Calculated properties

Formula & Space group & Theory & Volume [A^3/atom] \\
\hline
monoclinic HgPbGe$_4$Se$_4$Te$_2$ & #8 & PBEsol & 24 \\